First-principles data

r²SCAN run on Ca2HfGeO6 (space group P21/c), temperature: 300, carriers: electrons, doping: 19 finished: ratio of the best axis's peak power factor with electrons at 300 K by AMSET to the worst axis's at that doping = 1.2, peak figure of merit with electrons at 300 K for an assumed lattice = 0.30, electrons' deformation potential = 4.2 eV, electronic permittivity, as AMSET was given it = 4.0, static permittivity, as AMSET was given it = 20.7, polar phonon's effective energy = 71 meV